DFT results

According to r2SCAN, delafossite CuScO2 in R-3m has an electron band mass of 0.75 mₑ.
At the r2SCAN+rVV10 level, BaAu2S2 in No. 141 shows an electron band mass of 0.42 mₑ.
At the r2SCAN level, Pb2MgTeO6 in No. 225 shows an electron band mass of 0.50 mₑ.
At the r2SCAN+D4 level, Zn2SeCl2 in No. 119 shows an electron band mass of 0.30 mₑ.
According to r2SCAN, ZnAl2O4 spinel in No. 227 has an electron band mass of 0.38 mₑ.
According to r2SCAN, Ga2SiO5 in No. 62 has an electron band mass of 0.37 mₑ.
According to r2SCAN, Na4BiGaO6 in C2 has an electron band mass of 0.42 mₑ.
At the r2SCAN level, Sr3PbS4 in Pm-3m shows an electron band mass of 0.24 mₑ.
According to r2SCAN+D4, GaSe in No. 164 has an electron band mass of 0.15 mₑ. Experimentally, GaSe (hexagonal, P63/mmc) has an electron mass of 1.6 m_e (along c).
At the r2SCAN level, In2S3 in No. 160 shows an electron band mass of 0.19 mₑ.
At the r2SCAN level, CaGeN2 in No. 33 shows an electron band mass of 0.33 mₑ.
At the r2SCAN level, CdSbS2Br in No. 12 shows an electron band mass of 0.43 mₑ.
At the r2SCAN+rVV10 level, InGaS3 in Cmc21 shows an electron band mass of 0.26 mₑ.
At the r2SCAN+rVV10 level, LiYZnPo3 in No. 36 shows an electron band mass of 0.53 mₑ.
At the r2SCAN level, InCr3Se6 in No. 148 shows an electron band mass of 0.97 mₑ.
According to r2SCAN, LuCu2Se2I in No. 160 has an electron band mass of 0.65 mₑ.
At the r2SCAN level, LiBO2 in No. 122 shows an electron band mass of 0.54 mₑ.
According to r2SCAN, PbLuCuS3 in Cmcm has an electron band mass of 0.58 mₑ.
At the r2SCAN+rVV10 level, BiCrS3 in No. 161 shows an electron band mass of 0.88 mₑ.
At the r2SCAN+rVV10 level, HgNiBr4 in R-3m shows an electron band mass of 2.33 mₑ.
According to r2SCAN+rVV10, rutile SnO2 in No. 136 has an electron band mass of 0.22 mₑ. In experiments on it, the electron mass is 0.3 m_e (density-of-states).
At the r2SCAN+rVV10 level, Tl2HgS2 in Pbam shows an electron band mass of 0.31 mₑ.
According to r2SCAN+rVV10, K3Cu3Bi2 in No. 166 has an electron band mass of 0.35 mₑ.
At the r2SCAN+rVV10 level, BaPb4Se5 in No. 139 shows an electron band mass of 0.27 mₑ.